Simulation summary

Formula & Symmetry & System & Method & Remark & Result & experimental value \\
\hline
Hf2CSi & R-3m & - & DFT (PBE) & - & cell length a 3.297 Å; c-axis length 19.92 Å; calculated density 10.55 g cm⁻³; nearest-neighbor distance averaged over all atoms 2.414 Å; minimum first-shell distance around C 2.285 Å; longest C–neighbour distance in the first coordination sphere 2.285 Å & - \\
KCu2BN2 & I4/mmm & - & PET-OMAD-S (machine-learned potential) & - & lowest optical phonon frequency at Γ (imaginary shown as negative) -107.4 cm-1 & - \\
ScBN$_{2}$ & Aem2 & keeping the GaBN$_{2}$ lattice & r²SCAN+rVV10 & - & nearest-neighbor distance averaged over all atoms 1.534 Å; average nearest-neighbor distance at the 3-coordinate Sc site 2.048 Å & - \\
GeSi$_{2}$O$_{6}$ & C2 & under uniaxial strain of -1.6% in the [001] direction & DFT-LDA & - & orientationally averaged effective hole mass (harmonic average) 3.000 mₑ; E$_{strain}$ 0.999 meV/atom; uniaxial stress σ (positive in tension) -1.713 GPa & - \\
EuReSbBi & I4/mmm & - & DFT (PBEsol) & - & calculated density 11.55 g cm⁻³; nearest-neighbor distance averaged over all atoms 2.940 Å; cell length a 4.284 Å; c-axis length 20.95 Å; average nearest-neighbor distance at the 12-coordinate Eu site 3.319 Å & - \\
KAgBr$_{2}$ & P-3m1 & - & r2SCAN meta-GGA & - & orientationally averaged effective hole mass (harmonic average) 1.165 mₑ & - \\
ordered W$_{0.5}$Mo$_{0.5}$S$_{0.75}$Se$_{1.25}$ & P3m1 & -1.6% isotropic strain within the (0001) plane & PET-OMAD-S+D3(BJ) (machine-learned potential) & - & volume per atom 17.4 Å3/atom & - \\
Cu & Fm-3m & - & DFT-LDA & - & elastic stiffness c44 115.4 GPa; ν$_{H}$ 0.342; isotropic aggregate V$_{P}$ 5.539 km s⁻¹; transverse acoustic velocity v$_{T}$ in polycrystalline form 2.717 km s⁻¹; Debye temperature (elastic) 409.8 K & C44 75 GPa (from elastic measurements), Poisson's ratio 0.33 (fcc, approximate), longitudinal speed of sound 4760 m/s (fcc), transverse speed of sound 2270 m/s (298 K, rolled), Debye temperature 315 K (3-layer polytype, calorimetric, Debye curve fitted where Cm = half of 3R) \\
Cu$_{2}$ZnSnO$_{4}$ & P-3m1 & - & DFT (PBEsol) & - & volume per atom 13.1 Å3/atom & - \\
L11 CoPt & R-3m & - & EAM (force field) & - & Debye temperature (elastic) 290.3 K & - \\
Mn$_{3}$Fe$_{3}$Sn$_{2}$ & P-6m2 & - & DFT (PBEsol) & - & total magnetic moment per atom 1.39 μ_B/atom & - \\
PbAl$_{2}$ZrO$_{6}$ & Imm2 & - & HSE06@PBE & - & calculated band gap 3.93 eV & - \\
InTe & - & sheet & DFT (PBE) & - & calculated band gap 1.37 eV & - \\
hcp Tl & - & -0.5% isotropic strain within the (0001) plane & DFT (PBE) & - & DOS within ~0.2 eV of E$_{F}$ 0.447 states/eV per atom; ⟨v$_{F}$⟩ 10.65 10⁵ m/s; E$_{strain}$ 0.294 meV/atom; half-trace of the in-plane stress tensor (compression negative) -0.235 GPa & - \\
NbPtS4 & - & sheet, +2.4% biaxial strain in its plane & GFN1-xTB (tight binding) & doubtful: the average over energy may be far from the value at the Fermi level itself, and can even change the other way & DOS within ~0.2 eV of E$_{F}$ 0.743 states/eV per atom & - \\
YScIn$_{2}$N$_{4}$ & Fmmm & under uniaxial strain of +3% in the [010] direction & vdW-DF & - & average electron effective mass 0.16 mₑ & - \\
Mg$_{7}$Li & P-6m2 & - & PET-OMAD-S (machine-learned potential) & - & enthalpy of formation -0.02 eV/atom & - \\
NbAsP & Cm & under uniaxial strain of -0.75% in the [010] direction & PW91 & - & DOS within ~0.4 eV of E$_{F}$ 0.150 states/eV per atom & - \\
GaAlO3 & R32 & +1.2% uniaxial strain along [0001] & DFT (PBE) & - & cell length a 4.929 Å; c-axis length 13.53 Å; calculated density 5.064 g cm⁻³; nearest-neighbor distance averaged over all atoms 1.917 Å; minimum first-shell distance around Al 1.891 Å; longest Al–neighbour distance in the first coordination sphere 2.006 Å & - \\
PtPdGeSi & P4mm & - & PET-OMat-S (machine-learned potential) & - & elastic stiffness c44 54.59 GPa; ν$_{H}$ 0.364 & - \\
Sn2GeTe3 & P-3m1 & -2% biaxial strain in the (0001) plane & MACE-MPA-0 (machine-learned potential) & - & volume per atom 30.1 Å3/atom & - \\
FePtSb & P-62m & at 6 GPa & vdW-DF & - & total magnetic moment per atom 0.84 μ_B/atom & - \\
ordered In$_{0.25}$Ga$_{0.5}$Al$_{0.25}$Sb & Pm & - & DFT (PBE) & - & calculated density 5.056 g cm⁻³; nearest-neighbor distance averaged over all atoms 2.711 Å; cell length a 7.737 Å; b-axis length 4.466 Å; c-axis length 7.740 Å; β (conventional cell) 109.4 deg & - \\
ordered Ba$_{0.5}$Sr$_{0.5}$HfO$_{3}$ & P4/mmm & (110) in-plane biaxial strain of +3%, no out-of-plane cell relaxation & DFT (PBEsol) & - & average electron effective mass 0.47 mₑ & - \\
zinc-blende InAs & F-43m & -1% biaxial strain in the (001) plane & HSE06 hybrid DFT & doubtful: it includes the strain energy of another functional's geometry & E$_{strain}$ 2.287 meV/atom & - \\
Cr$_{2}$MoO$_{9}$ & Cmmm & - & DFT (PBEsol) & - & enthalpy of formation -1.48 eV/atom & - \\
ordered Sr$_{0.5}$Ca$_{0.5}$HfO$_{3}$ & P4/mmm & - & DFT (PBE) & without LO-TO splitting & highest Γ-point phonon frequency 798 cm-1 & - \\
cubic BaSnO$_{3}$ & Pm-3m & keeping the PbSnO$_{3}$ lattice & DFT (PBEsol) & - & B$_{0}$ 172 GPa & unstrained BaSnO3 (cubic, Pm-3m): bulk modulus 146 GPa (ceramic) \\
MnZnPI & P3m1 & - & DFT (PBE) & not the ground state & cell length a 3.876 Å; c-axis length 7.232 Å; calculated density 4.909 g cm⁻³; nearest-neighbor distance averaged over all atoms 2.559 Å & - \\
Ca$_{3}$ZrHf$_{2}$O$_{9}$ & P4/mmm & - & SevenNet-0 (machine-learned potential) & - & lowest optical phonon frequency at Γ (imaginary shown as negative) -157.9 cm-1 & - \\
ordered Mg$_{0.25}$Zn$_{0.75}$O & P3m1 & +2.4% isotropic strain within the (11-20) plane & DFT (PBEsol) & - & cell length a 3.286 Å; c-axis length 10.60 Å; calculated density 4.888 g cm⁻³; nearest-neighbor distance averaged over all atoms 1.984 Å; minimum first-shell distance around Mg 1.972 Å; longest Mg–neighbour distance in the first coordination sphere 2.009 Å & - \\
rock-salt NbC & - & - & DFT-LDA & - & calculated density 8.040 g cm⁻³; nearest-neighbor distance averaged over all atoms 2.213 Å; cell length a 4.426 Å; average nearest-neighbor distance at the 6-coordinate Nb site 2.213 Å & density 7.82 g/cm³ (cubic, 298 K), a = 4.477 Å (rock salt) \\